First-principles data

| crystal | symmetry | system | theory | remark | mean electron effective mass [m_e] |
|---|---|---|---|---|---|
| rhombohedral GeHfMg$_{2}$O$_{6}$ | R3, no. 146 | - | DFT (r2SCAN) | - | 0.50 |
| CdZnSi2O6 | R3 | - | DFT-PBE | - | 0.32 |
| GePbO2 | P4mm | - | rev-vdW-DF2 | - | 0.29 |
| tetragonal Hf$_{2}$O$_{8}$TiZr | I$\bar{4}$, no. 82 | (100) in-plane biaxial strain of +2.4%, no out-of-plane cell relaxation | DFT-PBEsol | doubtful | 2.78 |